monoclinic HfO₂ in No. 14, silicon–nitrogen complex (Si_{Hf}–N_{O}) by HSE (remark: N_O–Si_Hf(+4) has rearranged away from the named sites) => net spin moment (charge +4) 1 μB